{"formula": "layered LiNbO2", "xc": "mTASK", "orientationally averaged effective hole mass (harmonic average) [m_0]": 0.648}
{"formula": "Mg2GeSiN4", "sg": "No. 82", "xc": "r2SCAN meta-GGA", "remark": "doubtful", "orientationally averaged effective hole mass (harmonic average) [m_0]": 1.401}
{"formula": "Fe2P2O7", "sg": "No. 14", "xc": "SCAN", "remark": "doubtful", "orientationally averaged effective hole mass (harmonic average) [m_0]": 9.055}
{"formula": "Sc3Ga2N5", "sg": "No. 119", "xc": "GGA-PBEsol", "orientationally averaged effective hole mass (harmonic average) [m_0]": 1.054}
{"formula": "alpha-UH2O4", "case": "+2% biaxial strain in the (100) plane", "xc": "GGA-PBEsol", "orientationally averaged effective hole mass (harmonic average) [m_0]": 1.967, "ΔE vs. the undeformed cell [meV/atom]": 2.864, "average in-plane normal stress (+ tensile, − compressive) [GPa]": 2.055}
{"formula": "orthorhombic ZnGeN2", "sg": "No. 33", "xc": "GLLB-SC", "orientationally averaged effective hole mass (harmonic average) [m_0]": 0.491}
{"formula": "theta-Al2O3", "case": "+1.2% uniaxial strain along [100]", "xc": "BEEF-vdW", "orientationally averaged effective hole mass (harmonic average) [m_0]": 4.432, "ΔE vs. the undeformed cell [meV/atom]": 0.762, "applied uniaxial stress (σ > 0 for tension) [GPa]": 2.336}
{"formula": "Cs2NiBrCl5", "sg": "No. 107", "case": "-1.2% biaxial strain in the (001) plane", "xc": "sX-LDA", "remark": "doubtful", "orientationally averaged effective hole mass (harmonic average) [m_0]": 1.896}
{"formula": "SrSn3Ti4O12", "sg": "No. 38", "case": "-1.5% uniaxial strain along [010], other dimensions held", "xc": "r2SCAN meta-GGA", "remark": "doubtful", "orientationally averaged effective hole mass (harmonic average) [m_0]": 0.841}
{"formula": "BeO", "sg": "No. 136", "case": "+2% biaxial strain in the (100) plane", "xc": "mBEEF", "orientationally averaged effective hole mass (harmonic average) [m_0]": 2.566, "50th-percentile optical transition energy [eV]": 15.21, "ΔE vs. the undeformed cell [meV/atom]": 7.525, "average in-plane normal stress (+ tensile, − compressive) [GPa]": 8.712}
{"formula": "CdSnO3", "sg": "No. 167", "xc": "TASK", "orientationally averaged effective hole mass (harmonic average) [m_0]": 1.703}
{"formula": "IrN2", "sg": "P21/c", "xc": "r2SCAN meta-GGA", "orientationally averaged effective hole mass (harmonic average) [m_0]": 0.387}
{"formula": "KAg3ZrSe2S2", "sg": "No. 35", "case": "+2% biaxial strain in the (001) plane", "xc": "GGA-PBEsol", "orientationally averaged effective hole mass (harmonic average) [m_0]": 0.724, "ΔE vs. the undeformed cell [meV/atom]": 4.091, "average in-plane normal stress (+ tensile, − compressive) [GPa]": 1.288}
{"formula": "Ag2CdSiS2Se2", "sg": "No. 5", "xc": "TASK", "orientationally averaged effective hole mass (harmonic average) [m_0]": 1.074, "50th-percentile optical transition energy [eV]": 6.692}
{"formula": "Mg2P2O7", "sg": "No. 14", "xc": "SCAN", "orientationally averaged effective hole mass (harmonic average) [m_0]": 3.056}
{"formula": "Li4HF3", "sg": "No. 221", "case": "+1.5% uniaxial strain along [111]", "xc": "HLE17", "remark": "doubtful: the differences between the cells may be largely numerical noise or rounding", "orientationally averaged effective hole mass (harmonic average) [m_0]": 3.545}
{"formula": "Be2SnGePAs3", "sg": "No. 1", "case": "at 0.5 GPa", "xc": "r2SCAN meta-GGA", "orientationally averaged effective hole mass (harmonic average) [m_0]": 0.219}
{"formula": "PbCdS2", "sg": "No. 122", "case": "on the lattice of PbZnS2", "xc": "GGA-PBEsol", "remark": "doubtful", "orientationally averaged effective hole mass (harmonic average) [m_0]": 1.488}
{"formula": "CaAgTeF", "sg": "No. 129", "case": "+0.5% uniaxial strain along [001]", "xc": "HSE06 hybrid DFT", "remark": "doubtful", "orientationally averaged effective hole mass (harmonic average) [m_0]": 0.616}
{"formula": "AlGaWO6", "sg": "No. 163", "xc": "GGA-PBEsol", "orientationally averaged effective hole mass (harmonic average) [m_0]": 1.009, "G_VRH [GPa]": 105.2, "E_Hill [GPa]": 270.2, "C11 [GPa]": 378.2, "C12 [GPa]": 167.3}
{"formula": "Ca6Si2NF", "sg": "No. 225", "xc": "HLE17", "orientationally averaged effective hole mass (harmonic average) [m_0]": 0.147}
{"formula": "NaSrHgBi", "sg": "No. 216", "case": "-1.5% biaxial strain in the (001) plane", "xc": "HSE06 hybrid DFT", "remark": "doubtful: two programs disagree under PBEsol", "orientationally averaged effective hole mass (harmonic average) [m_0]": 0.241}
{"formula": "AgBi3S5", "sg": "No. 12", "xc": "GGA-PBEsol", "orientationally averaged effective hole mass (harmonic average) [m_0]": 0.513}
{"formula": "Ga2BPAs2", "sg": "No. 44", "case": "+3% biaxial strain in the (001) plane, other dimensions held", "xc": "r2SCAN+D3(BJ)", "orientationally averaged effective hole mass (harmonic average) [m_0]": 0.172, "ΔE vs. the undeformed cell [meV/atom]": 21.29, "average in-plane normal stress (+ tensile, − compressive) [GPa]": 5.792}